First-principles data

r2SCAN gives orthorhombic NbAu$_{5}$ (Cmmm) a longest distance from Nb to its first shell of neighbours of 2.978 Å.